Computed values

When lithium gallate (No. 33) (wavelength: 193, thickness: 1200, diameter: 40, bias: 3, gap: HSE06, bands: semilocal) is calculated with HSE06, with r2SCAN's spin-orbit correction, the calculated bandgap of the photodiode absorber is 5.09 eV.

We ran perturbation theory (r2SCAN) on Ag2GeTe2Se (No. 36) (temperature: 600, bands: hse06, carriers: holes, doping: 19) and found that its optical dielectric constant (AMSET input) is 13.1.

We ran DFT (r2SCAN) on Cs2TlCuVTe4 (C2) and found that its volume per atom is 41 Å³ per atom.

When TlBaPbBiAsF5 (R3m) is calculated with rev-vdW-DF2, the magnetic moment per atom is 0.0 μ_B/atom.